Calculated properties

PET-MAD-S 1.6+D3(BJ) (machine-learned potential) run on hexagonal tungsten disulfide (WS2) (P63/mmc), 2D sheet, N = 5 layers finished: energy of cleavage = 0.51 J/m^2